PET-OMat-S (machine-learned potential) gives CoNiSn in P3m1, No. 156 a min. optical phonon freq. at Γ (imag. as negative) of 58.13 1/cm. EAM (force field) predicts that MoCoNi2 in F-43m, No. 216 has a min. optical phonon freq. at Γ (imag. as negative) of 198.7 1/cm.